{"formula": "Ba-Hf-Ir-Al compound BaHfIrAl", "sg": "F-43m", "xc": "DFT (PBEsol)", "remark": "doubtful: two programs disagree under PBEsol", "n at 193 nm": 1.379, "extinction coefficient at 193 nm": 2.492}
{"formula": "hafnium zirconium ruthenium nitride HfZr2RuN4", "sg": "P-6m2", "xc": "r2SCAN meta-GGA", "atomic volume [Å³ per atom]": 11.5}
{"formula": "ordered Mg0.5Cd0.25Zn0.25Te", "sg": "P-4m2", "case": "biaxially strained by +2% in the (110) plane", "xc": "WC", "theoretical minimum vertical band gap [eV]": 1.400}
{"formula": "strontium platinum selenide Sr2PtSe", "sg": "R-3m", "xc": "HSE12s", "theoretical minimum vertical band gap [eV]": 1.827}
{"formula": "ZnIn4N4S", "sg": "R3m", "case": "biaxially strained by -1% in the (0001) plane", "xc": "PET-OMAD-S (machine-learned potential)", "remark": "without LO-TO splitting", "highest optical phonon frequency at Γ [cm⁻¹]": 590}
{"formula": "NbMnRuIr", "sg": "F-43m", "xc": "PET-OMat-S (machine-learned potential)", "lowest Γ-point phonon frequency excluding acoustic modes (imaginary reported as negative) [cm⁻¹]": 160.3}
{"formula": "HfZr4S3Se7", "sg": "P3m1", "case": "+2% uniaxial strain along [11-20]", "xc": "CHGNet 0.3.0+D3(BJ) (machine-learned potential)", "atomic volume [Å³ per atom]": 24.0}
{"formula": "gallium carbide Ga4C3", "sg": "R-3m", "case": "biaxially strained by -1.6% in the (0001) plane", "xc": "HSE06 hybrid DFT", "theoretical energy band gap [eV]": 0.97}
{"formula": "ordered CaAuP0.5Sb0.5", "sg": "P3m1", "case": "P = 4 GPa", "xc": "DFT (PBEsol)", "atomic volume [Å³ per atom]": 20.8}
{"formula": "LuSbS", "sg": "I4/mmm", "xc": "r2SCAN meta-GGA", "incompressibility [GPa]": 81}
{"formula": "ordered Sr0.5Ca0.5Al2O4", "sg": "F-43m", "xc": "DFT (PBEsol)", "ΔHf [eV/atom]": -2.91}
{"formula": "AuSnAs", "sg": "P3m1", "xc": "DFT (PBEsol)", "remark": "without LO-TO splitting", "highest optical phonon frequency at Γ [cm⁻¹]": 136}
{"formula": "ordered Ga0.25Al0.75Sb0.75As0.25", "sg": "Pmm2", "xc": "r2SCAN meta-GGA", "mass density [g/cm3]": 4.436, "avg. NN distance rNN [Å]": 2.571, "a-axis lattice constant [Å]": 4.283, "length of lattice vector b [Å]": 8.567, "c [Å]": 6.028, "average distance between As and its 4 nearest neighbours [Å]": 2.509}
{"formula": "AsSBr", "sg": "P21/m", "xc": "PBEsol+D3(BJ)", "atomic volume [Å³ per atom]": 23.1}
{"formula": "sodium scandium bismuth sulfide Na2ScBiS4", "sg": "P2/m", "xc": "HSE06 hybrid DFT", "remark": "doubtful", "directionally averaged hole effective mass (harmonic mean) [mₑ]": 0.798}
{"formula": "iridium", "case": "biaxially strained by -1.6% in the (111) plane", "xc": "vdW-DF2", "basal-plane ρλ [10⁻¹⁶ Ω m²]": 3.923, "(ρλ)_c [10⁻¹⁶ Ω m²]": 3.760, "strain energy [meV per atom]": 15.26, "mean in-plane normal stress in the tension-positive convention [GPa]": -10.00}